Simulation summary

surface reaction MoCl5_ads → MoCl4_ads + Cl_ads on Mo(110) with 5.3 × 10¹⁴ cm⁻² of preadsorbed NH, cell cross-section 1.12 nm^2 / RPBE//rev-vdW-DF2 (remark: the layer rearranges into a higher form than its reference, and a lower one may exist; the clean surface's value is doubtful; further bonds break past the saddle) / change in transition-state energy from the clean surface, with both energies relative to the gas: 0.61 eV
elementary step H2* → 2H* on Rh(111) with an O precoverage of 9.9 × 10¹⁴ atoms/cm², cell cross-section 1.01 nm^2 / r2SCAN+rVV10//rev-vdW-DF2 (remark: the same calculation in rev-vdW-DF2 missed its lab check on clean surfaces' barriers; the layer rearranges into a higher form than its reference, and a lower one may exist; the search may have missed a lower arrangement of the layer; getting through the layer probably has a higher barrier; the slab's lower magnetic state isn't used; it binds differently on the clean surface) / change in transition-state energy from the clean surface, with both energies relative to the gas: 0.79 eV
reaction Si3H8* → SiH3SiH2* + SiH3* on Si-terminated tetragonal MoSi2(112) precovered with 12.1 O per nm², cell cross-section 1.24 nm^2 / RPBE//rev-vdW-DF2 (remark: the layer has a lower arrangement that the search missed; the surface itself rearranges; may include a further rebuilding of the surface; a lower path, on which other bonds change too, may exist; only an estimate, as no saddle converged; it binds differently on the clean surface) / change in transition-state energy from the clean surface, with both energies relative to the gas: 0.70 eV
reaction Ir(EtCp)(cod)* → Ir(EtCp)* + cod* on Ir(111) precovered with 7.4 O per nm², 1.61 nm² cell, cod: 1,5-cyclooctadiene / rev-vdW-DF2 (remark: this method missed its lab check on clean surfaces' barriers; DFT didn't follow the whole path; it binds differently on the clean surface; the clean surface's value is doubtful) / change in transition-state energy from the clean surface, with both energies relative to the gas: 0.20 eV
reaction Ru(C2H5)Cp(CO)2* + O* → Ru(CH3CH)Cp(CO)2* + OH* on Ru(0001) precovered with 7.5 O per nm², cell cross-section 1.59 nm^2 / rev-vdW-DF2 (remark: this method missed its lab check on clean surfaces' barriers; the clean surface's cell may differ in width) / change in transition-state energy from the clean surface, with both energies relative to the gas: 1.57 eV
the reaction AlH3(N(CH3)3)* → AlH3* + N(CH3)3* on Al/Ni-terminated NiAl(110) precovered with 6.4 Cl per nm², 0.94 nm² cell / optB88-vdW//rev-vdW-DF2 (remark: the same calculation in rev-vdW-DF2 missed its lab check on clean surfaces' barriers; the search may have missed a lower arrangement of the layer; only an estimate, as no saddle converged; the clean surface's value is doubtful) / change in transition-state energy from the clean surface, with both energies relative to the gas: -0.04 eV
the reaction Al(C2H5)3* → Al(C2H5)2* + C2H5* on Al-terminated θ-CuAl2(001) precovered with 1.1 dmap per nm², 1.83 nm² cell, dmap: 1-dimethylamino-2-propoxide / rev-vdW-DF2 (remark: this method missed its lab check on clean surfaces' barriers; the saddle has no imaginary mode on a rigid slab; the saddle is mainly another motion than the bond's breaking; the clean surface's cell may differ in width) / change in transition-state energy from the clean surface, with both energies relative to the gas: 0.01 eV